When interstitial-type O defect near the boundary of non-crystalline HfO₂ on non-crystalline Al₂O₃ (within amorphous Al₂O₃, 0.9 Å off interface 2, attached to 2 O in charge state q = +2, to 2 Al and 2 Hf in charge state q = -2) is calculated with HISS (remark: one site in one model; the defect moves or rebonds away from this site; not converged with the cell's size; its depth differs with its charge; the same calculation in HSE06 missed its lab check), the effective electron correlation energy, U_eff, of the defect in charge state +1 is -0.85 eV.

When the reaction SiH2I2* → SiHI2* + H* on Si-terminated NbSi2(10-12) precovered with 5.2 I per nm² (1.53 nm² cell) is calculated with harmonic transition-state theory on optB88-vdW//rev-vdW-DF2 (remark: the same calculation in rev-vdW-DF2 missed its lab check on clean surfaces' barriers; the surface itself rearranges; any barrier to entering the layer is left out), the decadic logarithm of the reactive sticking coefficient at 300 °C in the absence of blocking by the layer is -4.1.

We ran r2SCAN on r2SCAN+rVV10 geometries on a Ta atom (in C8H24N4Ta; bonded to 4 N, and to 2 O of the surface) of the adsorbed product of the step O-H* + Ta(NMe2)5 → O-Ta(NMe2)4* + HNMe2 on OH-terminated amorphous Ta₂O₅ (4.7 OH nm⁻²) (adsorbate coverage of 0.79 per nm²) (remark: one small patch, and a learned potential made the glass; the surface is metastable, as it has a lower form; the product may have lower forms) and found that its Bader atomic charge q(Ta) in the electronic ground state is 2.66 e, its Bader charge on Ta in the core-hole state, including the charge of the hole is 2.38 e and its increase in the adsorbate's Bader electron population with the core hole (an overestimate of the charge transfer) is 0.23.

We ran transition-state theory on r2SCAN+rVV10 on one H2 molecule in amorphous MgAl2O4 (at one cell's bottleneck, in a ring of 2 Al, 2 Mg and 4 O atoms, centred 1.18 Å from the nearest atom of the undisturbed glass, closest contact H to Mg 1.86 Å) (remark: not checked against measurements; a learned potential made the glass; bonds of the glass change; uncertain by an order of magnitude or more; a real film may be far more permeable) and found that its decimal logarithm of the permeability P (mol m⁻¹ s⁻¹ Pa⁻¹) of that simulation cell in the dilute-gas limit at 25 °C is -42.5, its decimal logarithm of the permeability P (mol m⁻¹ s⁻¹ Pa⁻¹) of that simulation cell in the dilute-gas limit at 200 °C is -31.9 and its decimal logarithm of the permeability P (mol m⁻¹ s⁻¹ Pa⁻¹) of that simulation cell in the dilute-gas limit at 400 °C is -26.6.

When Zr diffusion along the (10-12)[1-210] symmetric tilt grain boundary in hcp Ru is calculated with RPBE (remark: the same calculation in r2SCAN missed its lab check), the Q = E_f + E_m along [12̄10] (E_f = 0 if no defect must form) is 3.42 eV, the Q = E_f + E_m along [101̄1̄] (E_f = 0 if no defect must form) is 4.30 eV, the minimum activation energy over directions, referenced to bulk diffusion is -1.01 eV and the activation energy of the triple product sδD_gb minus that of bulk diffusion (easiest direction) is -1.95 eV.

We ran HISS on an As vacancy near the interface of pseudomorphic In₀.₅Al₀.₅As on In₀.₅Ga₀.₅As(001) (distance into In₀.₅Al₀.₅As from interface 1: 2.2 Å, first coordination shell of 2 Al and 2 In) (remark: one site in one model; includes a wider rearrangement of the stack; the same calculation in HSE06 missed its lab check) and found that its effective electron correlation energy, U_eff, of the defect in charge state -1 is 0.46 eV.

When the hydroxylated, reconstructed SrO-terminated (001) surface of tetragonal SrTiO₃, with OH bridging two Sr and lattice OH, after adsorbing 5.0 HF per nm² (periodic surface cell, 1.21 nm² in area) is calculated with HSE06//r2SCAN+rVV10 (remark: a rebuilt layer, which a real surface needn't reach), the vacuum level shift relative to the unmodified surface, referenced to the electrostatic potential deep in the slab is 0.88 eV.

We ran DFT-PBEsol on polar o-Hf₀.₂₅Zr₀.₇₅O₂ with 6.25% of the cations replaced by Gd and 1.56% of the O sites left vacant as compensation (stress-free, one Zr₂₃Hf₇Gd₂O₆₃ SQS, homogeneous ferroelectric reversal along the tetragonal-mediated path) (remark: the same calculation in r2SCAN+rVV10 missed its lab check; real films switch at far lower fields) and found that its forward intrinsic coercive field (maximum-slope estimate from the switching path) is 8.6 MV/cm and its theoretical intrinsic coercivity from the steepest slope of the polarization-reversal path, backward is 6.3 MV/cm.

We ran PBEsol ΔSCF on r2SCAN+rVV10 geometries on a Cl atom (bonded to 2 Ir of the surface) of the adsorbed product of the step MoCl4* → MoCl3* + Cl* (earlier: MoCl5 dissociates at its bond to Cl) on adsorbate-free Ir (111) facet (adsorbate coverage of 0.98 per nm²) (remark: not checked against measurements; the product may have lower forms) and found that its Cl 2p3/2 BE shift (after adding the work function of the surface without adsorbates, reference: Cl attached to H in HCl vapor) is -3.51 eV.

When a Si atom (bonded to 4 O at 1.61 to 1.64 Å; bonded to the added O; 2.6 Å into the amorphous SiO2 from the Si/SiO2 interface at the channel's upper face) at interstitial O (charge 0; 1.4 Å into the amorphous SiO2 from the Si/SiO2 interface at the channel's upper face) in a stack of Si(001)/SiO₂/HfO₂ stack is calculated with hybrid DFT (HSE06) (remark: one small model of the interface; atoms move off their sites), the Si IAO charge (ground state) is 1.85 e.

We ran DD-PBE0 on HSE06 geometries on Te on O's site in beta-Ga2O3 [C2/m] (charge +1, spin 1/2, on the O site with 3 Ga at a mean 1.91 Å, about Cs symmetry, nucleus: Te with 4 Ga at 2.51 to 3.11 Å and 2 O at 2.74 Å, part of the defect and with the most spin) (remark: this charge is never the stable one) and found that its atomic spin population (Voronoi partitioning) is 0.562 electrons.

When an In atom (bonded to 6 O; 3.44 Å from the defect) at an O vacancy holding two H (charge +2; as one H on metal and a hydroxyl; the missing O was bonded to 1 In, 2 Ga and 1 Zn; nearest metals Ga at 1.7 Å, Zn at 2.0 Å, In at 2.2 Å, Ga at 2.9 Å and In at 3.8 Å) in amorphous In-Ga-Zn-O (In:Ga:Zn = 2:1:1) is calculated with HSE06 on r2SCAN geometries (remark: such values missed their lab check, which had only other elements; a learned potential made the glass), the ¹¹⁵In NMR quadrupolar coupling parameter C_Q is 206 MHz.

We ran r2SCAN+rVV10 on rescaled r2SCAN geometries on the bound P–vacancy pair, with the vacancy on the O site, in iridium oxide (IrO₂) [P4₂/mnm] (remark: not checked against measurements) and found that its log₁₀ c_v for 50% P trapping at 100 °C (c_v in vacancies per host atom) is -35.6, its log₁₀ c_v for 50% P trapping at 400 °C (c_v in vacancies per host atom) is -19.8 and its log₁₀ c_v for 50% P trapping at 800 °C (c_v in vacancies per host atom) is -12.5.

When an O atom (neighbours Ga at 1.86 Å (which has 4 O), Ga at 1.87 Å (4 O), Zn at 1.98 Å (4 O); 2.4 Å from the defect) at an O vacancy (charge +2; the missing O was bonded to 2 Ga and 1 Zn; nearest metals Zn at 1.7 Å, Ga at 2.2 Å, Ga at 2.6 Å, Ga at 3.1 Å and Zn at 3.1 Å) in amorphous Ga-Zn oxide (Ga:Zn = 2:1) is calculated with LAK on r2SCAN geometries (remark: such values missed their lab check; a learned potential made the glass; includes a lasting rearrangement of the glass), the C_Q (e²qQ/h) of ¹⁷O is 5.23 MHz and the η (EFG) is 0.61.

When single H atom on IrAl(110) (Al/Ir termination) with 2.9 preadsorbed PF₃ per nm² (slab area 1.02 × 10⁻¹⁴ cm² per cell) is calculated with rev-vdW-DF2 (remark: this method missed its lab check on clean surfaces), the ΔE_f (vs. H₂(g)) is -0.67 eV and the change in adsorption energy relative to the clean surface (positive = weaker binding) is -0.05 eV.

We ran PBEsol (partly with r2SCAN force constants) + T-matrix and Boltzmann transport on Re on C's site in 4H-SiC [P63mc] (4H polytype, quasi-cubic (k) C site, charge +3, Re relaxed off the site, no free-carrier scattering, 1e20 defects/cm³) (remark: the same calculation in r2SCAN missed its lab check on dopants that give free carriers; the defect's scattering is probably a little low; from a small supercell, whose images affect the defect strongly) and found that its mean phonon relaxation rate due to defect scattering at 2 THz is 7.7 ns⁻¹, its mean phonon relaxation rate due to defect scattering at 3 THz is 410 ns⁻¹, its mean phonon relaxation rate due to defect scattering at 4 THz is 420 ns⁻¹, its mean phonon relaxation rate due to defect scattering at 6 THz is 140 ns⁻¹, its mean phonon relaxation rate due to defect scattering at 8 THz is 180 ns⁻¹ and its mean phonon relaxation rate due to defect scattering at 12 THz is 230 ns⁻¹.